Computed values

r2SCAN+U+rVV10 shifted to the HSE06 gap predicts that AgMnF4·4H2O (P21/m, monoclinic) has a zero-frequency electronic refractive index of 1.56, a high-frequency dielectric constant ε_∞ of 2.42, a n(589 nm) of 1.59, a birefringence in the long-wavelength limit of 0.072, a birefringence Δn at 589 nm of 0.106 and a direct absorption edge (α = 1 μm⁻¹) of 2.89 eV.
hybrid DFT (HSE06) predicts that Cs4RbPu3O12 (I4/mmm, tetragonal) has a calculated band gap of 2.12 eV.